Calculated properties

At the r2SCAN+rVV10 level, Cu3Ge2Sb5 (No. 119) shows a magnetic moment of 0.00 μB/atom.
At the r2SCAN level, GdIn3O6 (No. 164) shows a density of 7.06 g/cm³, an energy above competing phases of 129 meV/atom and a cohesive energy of 5.02 eV/atom.
At the r2SCAN+rVV10 level, RuVO5 (No. 57) shows a formation energy of -1.78 eV/atom.
According to HSEsol, Cs2ErInBr6 (P21/c) has a density of 4.39 g/cm³ and an energy above competing phases of 13 meV/atom.